1. ScInBN3 in P-3m1: PET-OMAD-S (machine-learned potential) frequency of the lowest Γ-point optical mode (negative values denote imaginary frequencies) -533.8 1/cm
2. TlAl2CSb in P4mm: LDA frequency of the lowest Γ-point optical mode (negative values denote imaginary frequencies) 48.25 1/cm
3. orthorhombic ordered W0.5Mo0.5Pt in Pmm2: EAM (force field) frequency of the lowest Γ-point optical mode (negative values denote imaginary frequencies) 11.98 1/cm
4. NaAuTe in P4/nmm: GGA-PBE frequency of the lowest Γ-point optical mode (negative values denote imaginary frequencies) -38.25 1/cm
5. rutile HfO2 in P42/mnm, biaxially strained by -3% in the (001) plane: PET-OMat-S (machine-learned potential) frequency of the lowest Γ-point optical mode (negative values denote imaginary frequencies) 67.65 1/cm
6. rhombohedral Y3Sc2N5 in R-3m: PET-OMAD-S+D3(BJ) (machine-learned potential) frequency of the lowest Γ-point optical mode (negative values denote imaginary frequencies) 100.2 1/cm
7. tetragonal CaTiO3 in P4mm: GGA-PBE frequency of the lowest Γ-point optical mode (negative values denote imaginary frequencies) 136.2 1/cm
8. orthorhombic ordered Ge0.5Si0.5O2 in Cmmm: PBE+D3(BJ) frequency of the lowest Γ-point optical mode (negative values denote imaginary frequencies) 162.9 1/cm
9. Sn3Al in P4/mmm: LDA (remark: doubtful: it relaxed to a cell whose proportions differ from the given one's by over 8%) frequency of the lowest Γ-point optical mode (negative values denote imaginary frequencies) 18.64 1/cm
10. monoclinic NbTa2Si6 in C2/m: PET-MAD-S 1.6 (machine-learned potential) frequency of the lowest Γ-point optical mode (negative values denote imaginary frequencies) 120.7 1/cm
11. trigonal Pt2Al3 in P-3m1, biaxially strained by -0.8% in the (0001) plane: MACE-MPA-0 (machine-learned potential) frequency of the lowest Γ-point optical mode (negative values denote imaginary frequencies) 101.0 1/cm
12. CuPt-ordered In2AsSb in R3m: PET-OMat-S (machine-learned potential) frequency of the lowest Γ-point optical mode (negative values denote imaginary frequencies) 33.11 1/cm
13. monoclinic TaCo4Ni3Si4 in Pm: PET-OMat-S (machine-learned potential) frequency of the lowest Γ-point optical mode (negative values denote imaginary frequencies) 65.27 1/cm
14. ZrPtS4 in P2/m, on the lattice of TiPtS4: PET-OMAD-S+D3(BJ) (machine-learned potential) frequency of the lowest Γ-point optical mode (negative values denote imaginary frequencies) -93.67 1/cm
15. orthorhombic Zr2VN3 in Immm: SevenNet-l3i5 (machine-learned potential) frequency of the lowest Γ-point optical mode (negative values denote imaginary frequencies) 139.2 1/cm
16. monoclinic Li2CuTeS3I in Cm: GGA-PBE frequency of the lowest Γ-point optical mode (negative values denote imaginary frequencies) 59.90 1/cm
17. monoclinic TiSn3S5Se3 in Pm: MACE-MPA-0+D3(BJ) (machine-learned potential) frequency of the lowest Γ-point optical mode (negative values denote imaginary frequencies) -60.94 1/cm
18. CdHg3S2Se2 in P3m1: PET-OMAD-S (machine-learned potential) frequency of the lowest Γ-point optical mode (negative values denote imaginary frequencies) 18.14 1/cm
19. ZB InP, biaxially strained by -1.5% in the (001) plane: SevenNet-0 (machine-learned potential) frequency of the lowest Γ-point optical mode (negative values denote imaginary frequencies) 274.8 1/cm
20. Ag5NS4Cl2 in Amm2: GGA-PBEsol frequency of the lowest Γ-point optical mode (negative values denote imaginary frequencies) 33.88 1/cm
21. wurtzite AlN, at 3 gigapascals: r²SCAN frequency of the lowest Γ-point optical mode (negative values denote imaginary frequencies) 249.5 1/cm, direction-averaged optical dielectric constant 4.179; vs measured: AlN (P63mc) at ambient pressure: electronic permittivity 4.6
22. chalcopyrite AgAlSe2, keeping the AgGaSe2 lattice: LDA frequency of the lowest Γ-point optical mode (negative values denote imaginary frequencies) 17.61 1/cm
23. α-Ga: SevenNet-l3i5 (machine-learned potential) frequency of the lowest Γ-point optical mode (negative values denote imaginary frequencies) 49.15 1/cm
24. fluorite-type CoSi2, biaxially strained by -1.2% in the (001) plane: GFN1-xTB (tight binding) frequency of the lowest Γ-point optical mode (negative values denote imaginary frequencies) 290.5 1/cm
25. cubic CaMg7Ge4 in P-43m: GGA-PBE frequency of the lowest Γ-point optical mode (negative values denote imaginary frequencies) 105.0 1/cm
26. CdZnF4 in Cmmm, at 9 GPa: GGA-PBEsol frequency of the lowest Γ-point optical mode (negative values denote imaginary frequencies) -88.67 1/cm
27. rhombohedral YAlN2 in R-3m: r²SCAN frequency of the lowest Γ-point optical mode (negative values denote imaginary frequencies) 122.0 1/cm
28. InTe, 2D sheet: RPBE frequency of the lowest Γ-point optical mode (negative values denote imaginary frequencies) 31.68 1/cm
29. orthorhombic HLuO2 in Pmn21: r²SCAN frequency of the lowest Γ-point optical mode (negative values denote imaginary frequencies) 85.98 1/cm, direction-averaged optical dielectric constant 3.487, n_avg (long-wavelength limit, mean over directions) 1.867
30. cubic Rb2SnCl6 in Fm-3m, at 1 gigapascals: GGA-PBEsol frequency of the lowest Γ-point optical mode (negative values denote imaginary frequencies) 30.81 1/cm
31. monoclinic Ni3Sn2Sb2 in Cm: SevenNet-0 (machine-learned potential) frequency of the lowest Γ-point optical mode (negative values denote imaginary frequencies) 64.04 1/cm
32. cubic SrCaHfAlO6 in F-43m: PET-OMat-S (machine-learned potential) frequency of the lowest Γ-point optical mode (negative values denote imaginary frequencies) -125.5 1/cm